Calculated properties

We ran r2SCAN meta-GGA on a Zn atom (bonded to 5 O at 1.90 to 2.27 Å) in amorphous InGaZnO4 of low density (5.53 g/cm³) (defect-free, quenched sample 4) (remark: such values missed their lab check; a learned potential made the glass) and found that its electric quadrupole interaction constant C_Q(⁶⁷Zn) is -21.4 MHz and its ηQ is 0.66. We ran LAK on r2SCAN geometries on a Zn atom (neighbours O at 1.86, 1.87 and 1.92 Å; nearest metal Zn at 2.96 Å; 2.77 Å from the defect) at interstitial H (charge +1; as a hydroxyl; nearest metals Zn at 2.4 Å, Ga at 2.5 Å, Zn at 2.6 Å, Zn at 2.8 Å and Zn at 2.9 Å) in amorphous indium gallium zinc oxide with an atomic ratio of In:Ga:Zn = 1:3:6 (remark: such values missed their lab check; a learned potential made the glass) and found that its electric quadrupole interaction constant C_Q(⁶⁷Zn) is 53.9 MHz and its ηQ is 0.27. We ran LAK on r2SCAN geometries on a Zn atom (bonded to 4 O at 1.91 to 2.03 Å) in amorphous In-Zn oxide (In:Zn = 1:5) (defect-free, quenched sample 2) (remark: such values missed their lab check; a learned potential made the glass; the sign means little, as η is near 1) and found that its electric quadrupole interaction constant C_Q(⁶⁷Zn) is 18.7 MHz. When a Zn atom (bonded to 4 O; 2.47 Å from the defect) at interstitial H (charge -1; as a hydroxyl; nearest metals In at 2.4 Å, Zn at 2.5 Å, Zn at 2.6 Å, Zn at 2.8 Å and Zn at 2.9 Å) in amorphous In-Zn oxide (In:Zn = 1:3) is calculated with r2SCAN meta-GGA (remark: such values missed their lab check; a learned potential made the glass; it may ionize in a larger cell; metals trap two of the electrons, and in HSE06 such forms are almost never as stable as charge +1; includes a lasting rearrangement of the glass), the electric quadrupole interaction constant C_Q(⁶⁷Zn) is -21.1 MHz and the ηQ is 0.88. When a Zn atom (bonded to 4 O at 1.86 to 2.05 Å) in amorphous In-Ga-Zn oxide (In:Ga:Zn = 3:1:2) (defect-free, quenched sample 5) is calculated with LAK on r2SCAN geometries (remark: such values missed their lab check; a learned potential made the glass), the electric quadrupole interaction constant C_Q(⁶⁷Zn) is -26.3 MHz. We ran r2SCAN meta-GGA on a Zn atom (bonded to 4 O at 1.95 to 1.99 Å) in amorphous indium gallium zinc oxide with an atomic ratio of In:Ga:Zn = 1:1:4 (defect-free, quenched sample 2) (remark: such values missed their lab check; a learned potential made the glass; the sign means little, as η is near 1) and found that its electric quadrupole interaction constant C_Q(⁶⁷Zn) is 10.1 MHz and its ηQ is 0.96. When a Zn atom (bonded to 4 O at 1.89 to 2.24 Å) in a-Ga-Zn-O (cation ratio Ga:Zn = 1:2) (defect-free, quenched sample 2) is calculated with LAK on r2SCAN geometries (remark: such values missed their lab check; a learned potential made the glass), the electric quadrupole interaction constant C_Q(⁶⁷Zn) is 33.0 MHz. When a Zn atom (bonded to 4 O; 3.94 Å from the defect) (the lower in coupling of 2 such) at an O vacancy holding two H (charge +2; as one H on metal and a hydroxyl; the missing O was bonded to 2 In and 2 Zn; nearest metals Zn at 2.0 Å, In at 2.1 Å, In at 2.6 Å, Zn at 3.0 Å and Zn at 3.0 Å) in a-In-Zn-O (cation ratio In:Zn = 1:2) is calculated with LAK on r2SCAN geometries (remark: such values missed their lab check; a learned potential made the glass), the electric quadrupole interaction constant C_Q(⁶⁷Zn) is 28.6 MHz. When a Zn atom (bonded to 4 O at 1.92 to 2.06 Å) in amorphous indium gallium zinc oxide with an atomic ratio of In:Ga:Zn = 10:1:1 (defect-free, quenched sample 4) is calculated with r2SCAN with semicore states (remark: such values missed their lab check; a learned potential made the glass), the electric quadrupole interaction constant C_Q(⁶⁷Zn) is 17.5 MHz. We ran HSE06 on r2SCAN geometries on a Zn atom (bonded to 4 O; 3.15 Å from the defect) at an O vacancy holding one H (charge -1; as H on metal; the missing O was bonded to 1 In, 1 Ga and 1 Zn; nearest metals In at 1.7 Å, In at 2.0 Å, In at 2.3 Å, Zn at 2.3 Å and Zn at 3.7 Å) in amorphous In-Ga-Zn oxide (In:Ga:Zn = 5:1:6) (remark: such values missed their lab check; a learned potential made the glass; the structure isn't a minimum in HSE06; metals trap two of the electrons, and in HSE06 such forms are almost never as stable as charge +1) and found that its electric quadrupole interaction constant C_Q(⁶⁷Zn) is 42.3 MHz. When a Zn atom (bonded to 4 O; 3.94 Å from the defect) at an O vacancy holding two H (charge 0; as two H on metals; the missing O was bonded to 1 Ga and 3 Zn; nearest metals Zn at 1.7 Å, Zn at 1.9 Å, Zn at 1.9 Å, Ga at 2.4 Å and In at 3.5 Å) in amorphous indium gallium zinc oxide with an atomic ratio of In:Ga:Zn = 1:2:1 is calculated with HSE06 on r2SCAN geometries (remark: such values missed their lab check; a learned potential made the glass; includes a lasting rearrangement of the glass), the electric quadrupole interaction constant C_Q(⁶⁷Zn) is -22.1 MHz. We ran HSE06 on r2SCAN geometries on a Zn atom (bonded to 5 O; to 4 O without the defect; 3.87 Å from the defect) at interstitial H (charge -1; as a hydroxyl; nearest metals Ga at 2.3 Å, Zn at 2.5 Å, Ga at 2.8 Å, Zn at 2.8 Å and Ga at 2.9 Å) in amorphous indium gallium zinc oxide with an atomic ratio of In:Ga:Zn = 1:3:2 (remark: such values missed their lab check; a learned potential made the glass; metals trap two of the electrons, and in HSE06 such forms are almost never as stable as charge +1) and found that its electric quadrupole interaction constant C_Q(⁶⁷Zn) is 9.7 MHz. When a Zn atom (bonded to 5 O; to 4 O without the defect; 2.51 Å from the defect) at interstitial H (charge +1; as a hydroxyl; nearest metals Zn at 2.5 Å, Zn at 2.5 Å, Zn at 2.5 Å, In at 2.6 Å and In at 2.7 Å) in amorphous indium gallium zinc oxide with an atomic ratio of In:Ga:Zn = 2:1:2 is calculated with HSE06 on r2SCAN geometries (remark: such values missed their lab check; a learned potential made the glass; the structure isn't a minimum in HSE06), the electric quadrupole interaction constant C_Q(⁶⁷Zn) is 9.4 MHz. We ran HSE06 on r2SCAN geometries on a Zn atom (bonded to 4 O; 3.65 Å from the defect) at interstitial H (charge -1; as H on metal; nearest metals In at 1.8 Å, Ga at 2.0 Å, Ga at 2.6 Å, Zn at 2.8 Å and In at 3.4 Å) in amorphous indium gallium zinc oxide with an atomic ratio of In:Ga:Zn = 5:1:3 (remark: such values missed their lab check; a learned potential made the glass; usually not the lowest form at this charge) and found that its electric quadrupole interaction constant C_Q(⁶⁷Zn) is 29.5 MHz. When a Zn atom (with a share of the trapped electrons; neighbours O at 1.96 and 2.07 Å; nearest metal Zn at 2.41 Å; 3.46 Å from the defect) at interstitial H (charge -1; as a hydroxyl; nearest metals Zn at 2.5 Å, Zn at 2.5 Å, Zn at 2.6 Å, Zn at 2.6 Å and Zn at 3.1 Å) in a-Ga-Zn-O (cation ratio Ga:Zn = 1:5) is calculated with LAK on r2SCAN geometries (remark: such values missed their lab check; a learned potential made the glass; metals trap two of the electrons, and in HSE06 such forms are almost never as stable as charge +1; includes a lasting rearrangement of the glass), the electric quadrupole interaction constant C_Q(⁶⁷Zn) is 40.2 MHz and the ηQ is 0.51. We ran LAK on r2SCAN geometries on a Zn atom (bonded to 4 O at 1.91 to 2.08 Å) in a-In-Zn-O (cation ratio In:Zn = 2:1) (defect-free, quenched sample 2) (remark: such values missed their lab check; a learned potential made the glass; the sign means little, as η is near 1) and found that its electric quadrupole interaction constant C_Q(⁶⁷Zn) is 16.0 MHz.